Q: What does DFT (PBEsol) give for V3B2 in #127 (-0.8% biaxial strain in the (001) plane)?
A: The refractive index n (λ = 589 nm) is 3.549 and the refractive index n (λ = 193 nm) is 1.574.

Q: What does r2SCAN meta-GGA give for Pd2PtFeMn2 in #99 (remark: not the ground state; doubtful: two programs disagree under PBEsol)?
A: The refractive index n (λ = 589 nm) is 2.293.

Task: estimate the DFT (PBEsol) result for SnHgSe in #129 (remark: doubtful).
Answer: refractive index n (λ = 589 nm) 4.212 and optical extinction coefficient at a wavelength of 589 nm 4.620

Q: What does r2SCAN meta-GGA give for WTa2Hf3N6 in #156?
A: The refractive index n (λ = 589 nm) is 3.135 and the refractive index n (λ = 193 nm) is 2.551.

Measurements on unstrained Nb (Im-3m) find a refractive index of 2.92 (at 527.6 nm).
Q: What does DFT (PBEsol) give for body-centered cubic niobium metal (-0.8% biaxial strain in the (110) plane) (remark: doubtful: two programs disagree under PBEsol)?
A: The refractive index n (λ = 589 nm) is 2.910.

Experimentally, Sb (R-3m) has a refractive index of 3.04 (at 589 nm, bulk metal).
Q: What does DFT (PBEsol) give for antimony (Sb) in #123 (remark: doubtful)?
A: The refractive index n (λ = 589 nm) is 0.422, the refractive index n (λ = 193 nm) is 1.083 and the optical extinction coefficient at a wavelength of 193 nm is 2.504.

Q: What does r2SCAN meta-GGA give for ZrTiCN in #99?
A: The refractive index n (λ = 589 nm) is 2.246, the refractive index n (λ = 193 nm) is 2.085 and the optical extinction coefficient at a wavelength of 193 nm is 1.937.

Q: What does DFT (PBEsol) give for Mo3Nb5 in #123 (at 20 GPa) (remark: doubtful: two programs disagree under PBEsol)?
A: The refractive index n (λ = 589 nm) is 3.244 and the optical extinction coefficient at a wavelength of 589 nm is 3.765.

Q: What does r²SCAN+D3(BJ) give for PdO2F5 in P1 (at 1 GPa) (remark: doubtful)?
A: The refractive index n (λ = 589 nm) is 1.740 and the optical extinction coefficient at a wavelength of 589 nm is 0.725.

Measurements on GeTe (R3m) at ambient pressure find a refractive index of 6.
Q: What does rev-vdW-DF2 give for γ-germanium monotelluride (at 1 GPa) (remark: doubtful)?
A: The refractive index n (λ = 589 nm) is 2.734.

Task: estimate the r2SCAN meta-GGA result for Bi2FeCoO8 in #65 (at 3 GPa).
Answer: refractive index n (λ = 589 nm) 2.689, refractive index n (λ = 193 nm) 1.514 and optical extinction coefficient at a wavelength of 193 nm 0.980

Q: What does DFT (PBEsol) give for Ga8Pt3Pd in #221 (remark: doubtful)?
A: The refractive index n (λ = 589 nm) is 1.168 and the refractive index n (λ = 193 nm) is 1.422.